First-principles data

α-cristobalite SiO2(101) with 4.9 single silanols per nm², surface O atom (bonded to Si, and to Si of the adsorbate; 0.1 Å above the adsorbate-free surface's top heavy atom) beside the adsorbed product of the step O-H* + Si2Cl6 → O-Si(SiCl3)Cl2* + HCl (SiCl3 = trichlorosilyl), coverage 0.61 per nm² by r2SCAN+rVV10 (remark: the product may have lower forms) => bonded O–Si distance 1.62 Å, interatomic distance of the O-Si bond (substrate to adsorbate) 1.60 Å